1. Y2ZnGa2O7 (Pnnm, no. 58): DFT-r2SCAN volumetric mass density 5.58 g/cc, ΔE vs. competing phases 45 meV/atom, E_coh per atom 5.69 eV atom⁻¹